Computed values

NbPt2SSe5 (P3m1), at 1 GPa by HSE06+D3(BJ) => N(E) within ~0.2 eV of E_F 0.208 states/eV per atom
CeIrAl4Ga2 (P4/mmm) by PBEsol => N(E) within ~0.2 eV of E_F 0.904 states/eV per atom
Mn4NiAl5 (P4/mmm) by PBEsol => N(E) within ~0.2 eV of E_F 0.505 states/eV per atom, near-E_F spin polarization -32.52 %, maximum spin magnetic moment on a single atom 2.222 μ_B, MAE per atom (> 0 for easy axis) 0.123 meV per atom, magnetocrystalline anisotropy energy density (positive for an easy axis) 1.579 MJ/m³, orbital moment m_orb of the most strongly magnetic element 0.030 μ_B
CaPdSb (P63/mmc) by HSE06 => N(E) within ~0.2 eV of E_F 0.646 states/eV per atom
CrMnSe4 (C2/m) by HSE06 => N(E) within ~0.2 eV of E_F 0.248 states/eV per atom, near-E_F spin polarization 37.91 %, maximum spin magnetic moment on a single atom 3.682 μ_B
ZrNbTa2Ge2 (P4mm) by PBEsol => N(E) within ~0.2 eV of E_F 0.437 states/eV per atom
Mg4IrCu3 (P4/mmm) by r²SCAN => N(E) within ~0.2 eV of E_F 0.380 states/eV per atom, G_VRH 28.02 GPa, aggregate Young's modulus Y (VRH) 76.35 GPa, elastic stiffness coefficient c11 175.4 GPa, elastic stiffness coefficient c12 16.73 GPa, elastic stiffness coefficient c13 84.40 GPa
Mn3Co4Ga (P4/mmm) by WC => N(E) within ~0.2 eV of E_F 0.602 states/eV per atom, near-E_F spin polarization 94.01 %, maximum spin magnetic moment on a single atom 2.746 μ_B
Ru2O3 (Cmcm) by LDA => N(E) within ~0.2 eV of E_F 0.711 states/eV per atom
Hf3NbC2N2 (R3m) by HSE06 => N(E) within ~0.2 eV of E_F 0.253 states/eV per atom
body-centered cubic Pb, +1% uniaxial strain along [001] by r²SCAN => N(E) within ~0.2 eV of E_F 0.569 states/eV per atom, average band velocity magnitude at E_F 13.60 10⁵ m/s, total energy per atom referenced to zero strain -0.354 meV per atom, uniaxial normal stress (compression negative) -0.349 GPa
NbRh (P4/mmm) by LDA => N(E) within ~0.2 eV of E_F 0.805 states/eV per atom, average band velocity magnitude at E_F 6.201 10⁵ m/s
ZrAgAl (P-62m), on the lattice of ZrPtAl by HSE06 => N(E) within ~0.2 eV of E_F 0.452 states/eV per atom
Y2Hg2In (P4/mbm), -3% biaxial strain in the (100) plane by MS-B86bl => N(E) within ~0.2 eV of E_F 0.630 states/eV per atom
V2MnRu3 (P4/mmm) by AM05+SOC (remark: not the ground state) => N(E) within ~0.2 eV of E_F 0.792 states/eV per atom, maximum spin magnetic moment on a single atom 3.348 μ_B, magnitude of the largest atomic orbital magnetic moment 0.018 μ_B
VPSe (Immm), +1.5% biaxial strain in the (001) plane by PBEsol => N(E) within ~0.2 eV of E_F 0.817 states/eV per atom, near-E_F spin polarization 17.23 %, maximum spin magnetic moment on a single atom 0.314 μ_B, total energy per atom referenced to zero strain 5.567 meV per atom, mean in-plane stress (negative in compression) 3.881 GPa